First-principles data

Task: estimate the DFT-LDA result for the 8-formula-unit anatase TiO$_2$ cell containing 1 Nd_Ti and 1 F_O (lowest arrangement found, stress-free, space group Cm, the ideal anatase cell's axes a ≤ b) (remark: not checked against measurements; the cell is polar, so this may be a frozen ferroelectric's response; includes local shifts around the defects).
Answer: ionic polarization P$_{ion}$ (nominal charges) 6.9 μC cm⁻²